{"compound": "Al", "space_group": "Fm-3m", "system": "decohesion at a (111) layer of titanium atoms substituting for aluminum, 1 Ti per 4 primitive in-plane unit cells (planar density 3.63 × 10¹⁴ cm⁻²), electrically neutral cell, fracture plane between layers initially 2.30 Å apart", "method": "r2SCAN", "remark": "not checked against measurements", "relaxed work of separation (both faces together) [J/m²]": 2.07}